We ran r2SCAN+rVV10 on EuSn2Cl6 (space group P-62m) and found that its ¹¹⁹Sn Mössbauer quadrupole splitting ΔEQ is 0.24 mm/s.
We ran r2SCAN+rVV10 on Gd2SnSe2I4 (space group P-3m1) and found that its ¹¹⁹Sn Mössbauer quadrupole splitting ΔEQ is 0.10 mm/s.
When SnPO3F3 (space group P2/c) is calculated with r2SCAN+rVV10, the ¹¹⁹Sn Mössbauer quadrupole splitting ΔEQ is 2.62 mm/s.
When Eu2SnBr6 (space group P-3m1) is calculated with r2SCAN+rVV10, the ¹¹⁹Sn Mössbauer quadrupole splitting ΔEQ is 0.05 mm/s.
We ran r2SCAN+rVV10 on BaSnF4 (space group P4/nmm) and found that its ¹¹⁹Sn Mössbauer quadrupole splitting ΔEQ is 2.15 mm/s.